PET-OMAD-S (machine-learned potential) run on NbSiC2 [P3m1], -2% biaxial strain in the (0001) plane finished: volume = 12 Å³ per atom